Within r2SCAN+rVV10, MoCl5 adsorbed on a full inhibitor layer of 1,2,4-triazole (bound by triazole + NH2* → C2H2N3* + NH3; 3.4 per nm²) on a-Si₃N₄ slab terminated by NH₂ (4.3 nm⁻²) and NH (4.3 nm⁻²) (1.16 nm² supercell) (remark: one patch of a glass that a learned potential made; the slab has a lower form) is found to have a smallest separation between an Mo atom of the molecule and an N atom of an inhibitor of 2.24 angstrom, a vertical distance of the precursor's Mo above the undisturbed layer's highest heavy atom of 1.7 angstrom and a net QTAIM (Bader) charge of the adsorbed species of -0.14 e.